| formula | space group | method | result |
|---|---|---|---|
| MoTe2O7 | P21/c | an optimally tuned hybrid (PBE-based) | tuned short-range exact-exchange admixture 24.7 %; spatial spread of the Wannier orbital on which the hybrid functional is tuned 0.91 Å² |
| ScB₃C₃ | P6₃/mcm, hexagonal | r2SCAN | volume per atom 10.3 Å^3/atom |
| Co₃Y₅ | Cmcm, orthorhombic | r2SCAN | formation energy -0.04 eV atom⁻¹ |
| NbRaO₃ | Amm2, orthorhombic | r2SCAN+rVV10 | D_calc 8.49 g/cc; formation energy with respect to competing phases 40 meV per atom; E_coh per atom 6.45 eV atom⁻¹; density of states at the Fermi energy 0.26 per eV per atom |